DFT results

At the DFT (r2SCAN) level, K2RuBr2F4 (space group C2/m) shows a m(Ru) of 1.18 μ_B and a m(F) of 0.07 μ_B. At the DFT (r2SCAN) level, V3Mn4Si (space group R-3m) shows a m(Si) of -0.05 μ_B. According to r2SCAN+U, Na2NiAlO4 (space group P2/m) has a m(Ni) of 0.99 μ_B. According to r2SCAN+rVV10, SrLa3Sb3 (space group P213) has a m(Sr) of 0.04 μ_B.